DFT results

Task: estimate the r²SCAN result for Cd substituting for Ga (site 2 of 4) in In2Ga4P5As (space group P3m1) (1 in 16) (remark: doubtful).
Answer: total spin magnetic moment of the cell 0.333 Bohr magnetons and maximum atom-resolved spin moment 0.037 Bohr magnetons

Q: What does AM05 give for neutral O_i in In8P3As5 (space group R3m) (48-atom host supercell)?
A: The calculated E_gap (HOMO-LUMO) is 0.055 eV.

Q: What does r²SCAN give for Y_La in AgLaSrSe3 (space group C2/m) (substitution level 1/6)?
A: The unit-cell parameter a is 18.68 angstrom, the lattice constant b is 4.235 angstrom, the lattice parameter c is 8.705 angstrom, the mean distance between the dopant and its 6 nearest neighbours is 2.894 angstrom and the change in average atomic volume is -1.244 %.

Task: estimate the vdW-DF-C09 result for Fe_Mo (site 4 of 4) in Mo2S3Te (space group Pmm2) (substitution level 1/8) (remark: doubtful).
Answer: total spin magnetic moment of the cell 2.045 Bohr magnetons

Q: What does PBEsol give for the (11-20) surface plane of AgCaF3 (space group R3c) (8.9 Å thick)?
A: The calculated E_g is 2.27 eV.

Task: estimate the revM11 result for C4N2H12Br (space group P21/c).
Answer: calculated E_g 10.48 eV

Q: What does PBEsol give for the (11-20) surface plane of GaCuMn (space group P63/mmc) (8.2 Å thick)?
A: The DOS within ~0.2 eV of E_F is 0.656 states/eV per atom, the spin polarization near E_F is -42.23 % and the maximum atom-resolved spin moment is 3.327 Bohr magnetons.

Task: estimate the PET-OMat-S (machine-learned potential) result for Pb3Sn5Se8 (space group Cm) (remark: doubtful: it includes the strain energy of another functional's geometry).
Answer: E_form -0.47 eV atom⁻¹